First-principles data

According to ωB97M-V//ωB97X-D3(BJ), the gas-phase ligand exchange GeH4 + Al(CH3)2Cl → GeH3Cl + AlH(CH3)2 (remark: not checked against measurements; the saddle lies below the separated products) has a singlet TS enthalpy relative to isolated reactants (T = 298 K) of 100.6 kJ/mol.
At the r2SCAN+rVV10 level, the Mo/o-Hf₀.₅Zr₀.₅O₂/Mo stack in short circuit ((001)-oriented Pca2_1 film, (110)-oriented metal) (8 cation planes thick, ordered alloy, bcc Mo strained to fit the film, abrupt single-domain model, polarization counted from cubic fluorite, with Ti in place of the metal of the electrode's first plane at its top interface, polarized toward the top interface, planes counted from the interface that the polarization points away from) (remark: not checked against measurements) shows an out-of-plane polar offset Δz(cation–anion) at cation plane 2 of 0.22 Å, an out-of-plane polar offset Δz(cation–anion) at cation plane 3 of 0.23 Å, an out-of-plane polar offset Δz(cation–anion) at cation plane 4 of 0.23 Å, an out-of-plane polar offset Δz(cation–anion) at cation plane 5 of 0.24 Å, an out-of-plane polar offset Δz(cation–anion) at cation plane 6 of 0.23 Å and an out-of-plane polar offset Δz(cation–anion) at cation plane 7 of 0.22 Å.
According to r2SCAN+rVV10, (Y, Mo) co-doped monoclinic HfO₂ (P21/c) with 6.25% Y and 3.12% Mo on the cation sites (zero stress, one Hf₂₉Y₂MoO₆₄ special quasirandom structure (SQS)) has a Q_Bader(Y), mean of 2.23 e, a Q_Bader(Hf), mean of 2.72 e, a Q_Bader(Mo), mean of 2.85 e and a Q_Bader(O), mean of -1.35 e.
According to PBEsol ΔSCF on r2SCAN+rVV10 geometries, a Si atom (bonded to H and 3 Cl) of intact adsorbed SiHCl3 on clean Rh(111) surface (adsorbate coverage of 1.01 per nm²) (remark: its lab check passed, but had no case like this; at best metastable, as a reacted form is lower) has a Si 2p3/2 BE (vs. EF, one-point calibration to experiment) of 102.75 eV.
According to DD-r2SCAN, a vanadium dopant on an Al site in rhombohedral LAO (overall spin moment 2 μB when the defect charge is 0, 3 μB when it is -1) has an E(−/0) - E_VBM of 4.69 eV and an E_CBM - E(−/0) of 1.56 eV.
At the BEEF-vdW on rev-vdW-DF2 geometries level, an ordered monolayer of the alcohol C8H18O (R-OH → RO* + H*, R = octyl, H* on a surface anion) on α-Al₂O₃ (surface orientation (1-102), no adsorbates) (Γ = 4.11 molecules nm⁻², 1/cell) (remark: this kind of calculation missed its lab check; such changes were mostly too negative) shows a WF shift vs. uncoated substrate (flat-band vacuum-level step) of -0.41 eV.
At the rev-vdW-DF2 level, the band of the symmetric Hf-O stretch of OH bonded to two Hf (one mode per cell) at the reacting site after the step O-H* + MoOCl4 → O-MoOCl3* + HCl on hydroxylated (-111)-oriented monoclinic HfO₂ surface with 2.3 × 10¹⁴ terminal and 2.3 × 10¹⁴ bridging OH per cm² (simulation cell of 1.3 nm²) (remark: other bonds also changed, which the equation doesn't show; the product may have lower forms) shows a d_avg of the bonds involved in the stretching mode of 2.126 Å.
According to RPBE on rescaled rev-vdW-DF2 geometries, out-diffusion of S at Si-terminated MnP-structured RhSi(011) (lattice parameters ordered b < a < c, 1.3 atoms nm⁻² S, S moving from its lowest-energy site at 0–2.15 Å depth up to its lowest-energy site on the surface) (remark: not checked against measurements; metastable, as a structure with a displaced host atom lies over 1 eV lower; the saddle leads to a state with a displaced host atom; not the effective barrier, as the route passes a lower minimum that would trap the atom) has an energy of the saddle point relative to the starting site, without zero-point energy of 0.15 eV.
According to PBE0-D3(BJ)//ωB97X-D3(BJ), the gas-phase protolysis MgCp2 + N2H4 → Mg(NH2NH)Cp + CpH (remark: the same calculation in ωB97M-V missed its lab check on activation energies; the saddle lies below the separated products) has a singlet TS enthalpy relative to isolated reactants (T = 298 K) of 59.6 kJ/mol.
According to DD-PBE0 on HSE06 geometries, Sc on Al's site next to a vacancy of Al in wurtzite AlN (space group P63mc) (charge -2, spin 1/2, about C1 symmetry, nucleus: Al with 4 N at 1.88 to 1.90 Å, 4.6 Å from the atom with the most spin) (remark: the isotropic part lacks core polarization) has an isotropic component of the aluminum-27 hyperfine interaction of 5.49 MHz and a b(²⁷Al) = (A∥ − A_iso)/2 of 1.07 MHz.
At the ωB97X-D3(BJ) level, gaseous YCl3(NMe3) (name: trichloro(trimethylamine)yttrium) shows an Y partial atomic charge (Hirshfeld) of 0.62 e, a Hirshfeld charge on each Cl atom of -0.32 e and a Hirshfeld charge of the N(CH3)3 ligand of 0.34 e.
According to r2SCAN, Ti migration by the interstitial mechanism in Ta4N5 (space group I4/m) has a QTAIM charge of Ti in the ground-state configuration of 1.68 e, a magnetic moment of Ti in the lowest-energy state of 0 μ_B, a relaxation volume in the lowest-energy state of 4.8 Å3 and a shortest Ti–N interatomic distance in the most stable configuration of 2.15 Å.
At the r2SCAN+rVV10 level, the band of the antisymmetric N-H stretch of NH2 bonded to Si (one mode per cell) at the reacting site after the step N-H* + HfCl4 → N-HfCl3* + HCl on (0001) face of beta-Si₃N₄ carrying 6.0 NH₂ sites and 6.0 NH sites per nm² (simulation cell of 1.5 nm²) (remark: not checked against measurements; the product may have lower forms) shows an absolute IR intensity A per cell (E-field perpendicular to the surface) of 1.5 km/mol.
According to r2SCAN, interstitial chlorine in amorphous indium zinc oxide (In:Zn = 1:2) (at a site where it relaxes in charge state -1 to a chloride ion with Cl–Zn bond lengths of 2.33, 2.51 and 2.66 Å, Fermi level at the CBM, relative to ½Cl₂) (remark: a learned potential made the glass; not checked against measurements; one site in one model; includes a lasting rearrangement of the glass) has a formation energy at charge -1 of -0.99 eV.
At the ωB97M-V//r2SCAN+rVV10 level, the reaction Y(NMe2)2* + F* + Ga(NMe2)3(g) → Y(NMe2)3* + GaF(NMe2)2(g) at a top Y atom (originally bonded to 3 O and 3 F) on bixbyite-structure Y₂O₃(111) fluorinated to 3.1 F per nm² (cell area 1.94 nm²) (remark: not checked against measurements; a state may be metastable) shows a ΔE_uptake of the ligand of 1.57 eV.
According to r2SCAN, an In atom (bonded to 5 O; 2.56 Å from the defect) at interstitial H (charge -1; as a hydroxyl; nearest metals In at 2.4 Å, In at 2.5 Å, In at 2.6 Å, Zn at 2.6 Å and In at 2.9 Å) in amorphous InZnO_x (In/Zn = 2/1) (remark: such values missed their lab check, which had only other elements; a learned potential made the glass; the structure isn't a minimum in HSE06; it may ionize in a larger cell; metals trap two of the electrons, and in HSE06 such forms are almost never as stable as charge +1; includes a lasting rearrangement of the glass) has a ¹¹⁵In nuclear quadrupole coupling constant (C_Q) of -170 MHz and a quadrupole asymmetry parameter η of 0.39.
At the r2SCAN level, a Ga atom (bonded to 4 O; 3.46 Å from the defect) at an O vacancy (charge 0; the missing O was bonded to 1 Ga and 3 Zn; nearest metals Zn at 1.4 Å, Zn at 1.8 Å, Zn at 2.1 Å, Ga at 2.2 Å and Ga at 3.5 Å) in amorphous GaZnO_x (Ga/Zn = 1/1) (remark: such values missed their lab check; a learned potential made the glass) shows a C_Q (e²qQ/h) of ⁷¹Ga of 16.0 MHz and a quadrupole asymmetry parameter η of 0.43.
At the PBEsol on r2SCAN+rVV10 geometries level, a freestanding (100)-oriented Hf₀.₅Zr₀.₅O₂ thin film 6 cation layers thick, cut from the ferroelectric orthorhombic Pca2_1 phase (P along c, Hf/Zr alternating planes, 1×2, bare, 2×Ga_Hf and 1×V_O per 51 Å² cell, dopants in the top cation layer at the undoped film's lower-vacuum-level face) (remark: the same calculation in r2SCAN+rVV10 missed its lab check; the doped film is only metastable; the doped film is only metastable with the dopants in the middle) shows a Ga segregation energy relative to the film center, negative when favorable of -1.249 eV per Ga.
At the r2SCAN ΔSCF on r2SCAN+rVV10 geometries level, a surface O atom (bonded to Zr, and to Ti of the adsorbate; 0.8 Å above the adsorbate-free surface's top heavy atom) beside the adsorbed product of the step O-H* + TiCl4 → O-TiCl3* + HCl on hydroxylated monoclinic ZrO₂(-111) surface (4.5 bridging OH/nm²) (adsorbate coverage of 0.75 per nm²) (remark: its lab check passed, but had no case like this; the product may have lower forms) shows a binding energy Eb of the oxygen 1s level with respect to the vacuum level of the surface without adsorbates (calibrated to one measured line) of 534.89 eV, an O 1s core-level shift with respect to the substrate line of 0.23 eV, an initial-state contribution to the O 1s core-level shift relative to the substrate peak of 0.29 eV and an O 1s final-state shift vs. the substrate line of -0.06 eV.
At the PBE0-D3(BJ)//ωB97X-D3(BJ) level, the gas-phase dissociative ionization e⁻ + Ti(OMe)4(SMe2) → Ti(OMe)4⁺ + Me2S + 2 e⁻ (remark: not checked against measurements) shows a thermodynamic threshold (T = 0 K) of 9.00 eV.
At the HSE06 level, an Ar interstitial in ordered Mg₀.₅Zn₀.₅O (space group Pmc2₁, orthorhombic) (ordered alloy, chemical potentials referenced to the elemental phases) (remark: a lower state may be missing; the guest may have taken a host atom's site; not checked against measurements) shows an E_form at the VBM (q = +2) of 2.75 eV.
At the PW6B95-D3(BJ)//ωB97X-D3(BJ) level, the gas-phase abstraction reaction of Cl atoms with Al(C₂H₅)₃ to give Al(C₂H₄)(C₂H₅)₂ and HCl shows a reaction enthalpy ΔHr (298 K) of -80.6 kJ/mol.
According to ωB97M-V/SMD//B3LYP-D4, the NH₃-promoted aqueous-phase hydrolysis of the Si-N linkage in the Si(CH₃)₂(NH₂)-NHSiH₃ cluster representing SiCN (explicit solvation by 3 further H2O, 1 mol dm⁻³ etchant, by an associative mechanism) (remark: this method missed its lab check) has an electronic energy of the entrance-channel complex relative to the separated-reactant asymptote of -42.2 kJ/mol, an electronic energy ΔE of transition state 1 (hydrogen transfer and Si–O bond formation) referenced to the free reactants of 27.4 kJ/mol, a ΔE_elec of the intermediate (adduct) vs. separated reactants of -57.3 kJ/mol, a relative electronic energy of TS2 (Si–N scission with 2 H transfers, separated reactants = 0) of -1.2 kJ/mol and an electronic energy change from the isolated reactants to the product complex of -64.9 kJ/mol.
At the finite-field PBEsol level, those unreacted Si-H bonds that were held in place (2 per cell) around the step Si-H* + Ru(EtCp)(dmpd) → Si-Ru(EtCp)* + Hdmpd (dmpd = 2,4-dimethylpentadienyl) on H-terminated Si(100)-(2×1) (one H per dimer atom) (simulation cell of 1.2 nm²) (remark: not checked against measurements; the product may have lower forms; each bond is taken as a local mode) shows a post-reaction IR intensity summed over their stretching modes, with the field perpendicular to the surface of 16 km/mol.
According to r2SCAN+rVV10, the band of the Si-O stretch of O bonded to Hf and Si (one mode per cell) at the reacting site before the step O-H* + O-HfCl3* → (O)2HfCl2* + HCl (earlier: HfCl4 binds at O-H and loses Cl as HCl) on a-SiO₂ terminated by OH at an areal density of 4.1 nm⁻² (simulation cell of 1.5 nm²) (remark: one small patch, and a learned potential made the glass) has a d_avg of the bonds involved in the stretching mode of 1.589 Å, a bond-projected interatomic force constant in Cartesian coordinates of 29.4 eV/Å² and a proportion of the band due to the named motion of 61 %.
At the harmonic transition-state theory on RPBE//rev-vdW-DF2 level, the surface reaction SiH₃CH₃* → SiH₂CH₃* + H* on silicon-terminated NiSi₂(111) precovered with 1.7 PF₃/nm² (A = 1.15 nm²) shows a log10(sr) at 300 °C, with sr the reactive sticking coefficient without blocking by the layer of -13.8.
According to harmonic transition-state theory on optB88-vdW//rev-vdW-DF2, the SiClOCH₃* → SiOCH₃* + Cl* step on ZrSi₂(021) with Si termination and axes c < a < b (remark: the same calculation in rev-vdW-DF2 missed its lab check on barriers) has a log10(k1/s⁻¹), forward step, T = 200 °C of 7.6, a log10(k1/s⁻¹), forward step, T = 300 °C of 8.4, a log10(k1/s⁻¹), forward step, T = 400 °C of 9.0 and a log10 of the reverse rate constant in s⁻¹ at 300 °C, per site at unit coverages of 3.0.
According to r2SCAN, aluminum arsenide (space group F-43m, cubic) (pulled along [111] under a steady isostatic pressure of 8 GPa, otherwise free to deform, stress and strain zeroed after pressurization) has an interatomic distance of the most elongated Al-As neighbor pair at 12.5% strain in tension of 2.570 Å, an interatomic distance of the most elongated Al-As neighbor pair at 15% strain in tension of 2.626 Å, an interatomic distance of the most elongated Al-As neighbor pair at 17.5% strain in tension of 2.692 Å, an interatomic distance of the most elongated Al-As neighbor pair at 20% strain in tension of 2.758 Å, an interatomic distance of the most elongated Al-As neighbor pair at 22.5% strain in tension of 2.851 Å and an interatomic distance of the most elongated Al-As neighbor pair at 25% strain in tension of 2.949 Å.
At the rev-vdW-DF2 level, a 5L MoSe₂ stack with AbA BcB CaC BcB CaC stacking (stacking sequence read from the bottom up, capital letters denote anions) (remark: not checked against measurements) shows a lattice constant set equal to that of the freestanding monolayer of 3.294 Å, a potential step (top vacuum minus bottom vacuum) of -109.4 mV and a vertical electric polarisation P_2D (upwards taken as positive) of -0.969 pC/m.
At the PBEsol at r2SCAN's lattice level, the F-vacancy pair (F_O–V_Hf) in hafnon (hafnium orthosilicate) (charge -1, C1 symmetry, local vibrational mode: the highest of 3 found about its light atoms, mainly a stretch of Si-F, in a phonon gap) (remark: its lab check passed, but had no case like this) shows an ω_harm of 810 1/cm.
At the RPBE//rev-vdW-DF2 level, the reaction AlH(CH3)2* → Al(CH3)2* + H* on Al-terminated γ-TiAl(110) precovered with 8.8 Cl per nm² (A = 1.37 nm²) (remark: the surface itself rearranges; the layer rearranges into a lower form than its reference; an adsorbed state may be short-lived; the layer has a lower arrangement that the search missed; counts from the reactant's rearranged layer; the top may be too high, as its layer is in a higher form than the reactant's; the search may have missed a lower arrangement of the layer; may include a further rebuilding of the surface; the layer is metastable) shows an ETS − E(separately adsorbed products) of 0.67 eV.
At the r2SCAN+rVV10 level, the reaction O-H* + O-Ti(C5Me5)(OMe)2* → (O)2Ti(C5Me5)(OMe)* + MeOH (later ligand exchange; following O-H* + Ti(C5Me5)(OMe)3 → O-Ti(C5Me5)(OMe)2* + MeOH; the grafted Ti is bonded to one O of the surface) on hydroxylated anatase TiO₂(001) (4.7 terminal OH nm⁻²) (surface supercell of 1.28 nm²) (remark: this method missed its lab check on barriers; a lower path may exist) shows an Ea of 0.45 eV, a reverse barrier from the adsorbed products of 0.35 eV and an overall activation energy, largest rise from any state to a later one, with desorption included of 0.59 eV.